PBEsol run on (0001)-oriented Co₄Ni₃ surface (space group P6₃/m), 7.9-Å-thick slab finished: net magnetization = 1.3 μB/atom
r²SCAN+D3(BJ) run on Mg3Y3CuGe2 (space group P-62m), (10-10) surface, 18.6 Å film finished: surface energy σ = 1.5 J m-2
PBEsol+DMFT run on V5Se4 (space group I4/m), Lu substituting for V (12-fold site), 1 in 15 finished: largest long-lived d-shell local moment in the paramagnetic state = 0.503 Bohr magnetons, largest instantaneous d-shell magnetic moment = 1.982 Bohr magnetons
HISS run on BeZnS2 (space group Pna21), (100) surface, 6.2 Å film finished: ionisation energy = 7.3 eV
PBEsol run on (110)-oriented TiMnIrGe surface (space group F-43m), 6.3-Å-thick slab finished: maximum local spin moment = 2.831 Bohr magnetons
PBEsol run on (111)-oriented Cs₂ThCl₆ surface (space group Fm-3m), 12.3-Å-thick slab finished: theoretical smallest direct gap = 4.931 eV
r²SCAN run on Ba₃ScNb₂O₉ (space group P-3m1), Cs_Ba (site 2 of 2), 1/6 substitution finished: mean density of states in a window of roughly ±0.4 eV centred on EF = 0.169 states/eV per atom
TM run on Mg₄Ag₃Sn (space group R-3m), neutral Mg_Sn, periodic cell with 32 atoms finished: mean density of states in a window of roughly ±0.4 eV centred on EF = 0.292 states/eV per atom
PBEsol run on Mg3Y3Pt2Cu (space group P31m), neutral Mg-on-Y antisite, 27-atom cell finished: mean density of states in a window of roughly ±0.4 eV centred on EF = 0.676 states/eV per atom
vdW-DF run on NiWO4 (space group P2/c), (010) surface, 5.6 Å film (remark: not the ground state) finished: ionisation energy = 7.5 eV
r²SCAN run on Y₃Cu₈Ga (space group Cm), Zn_Cu (site 2 of 4), 1/24 substitution finished: unit-cell parameter a = 8.885 Å, b-axis length = 5.132 Å, lattice constant c = 8.891 Å, average of the 6 shortest interatomic distances from the doping site = 2.601 Å, atomic volume change ΔΩ/Ω0 = 0.581 %
optB88-vdW run on ZrSiP₂ (space group P1), As_P (next to 1 Si), 1/14 substitution finished: mean density of states in a window of roughly ±0.4 eV centred on EF = 0.091 states/eV per atom